Computed values

r2SCAN meta-GGA run on low-density a-InGaZnO₄ model with ρ = 4.75 g·cm⁻³, O atom (bonded to 1 In and 2 Ga; 3.71 Å from the defect) at interstitial H (charge -1; as H on metal; nearest metals In at 1.7 Å, In at 3.0 Å, Ga at 3.2 Å, In at 3.3 Å and Zn at 3.6 Å) (remark: not checked against measurements; a learned potential made the glass; usually not the lowest form at this charge; without the cell's charged background, about 0.2 eV higher per unit of positive charge; with the core hole its sign may differ) finished: initial-state O 1s binding-energy shift (relative to its element's mean in the defect-free film) = 0.38 eV, initial-state O 1s binding-energy shift (relative to the same atom without the defect) = 0.05 eV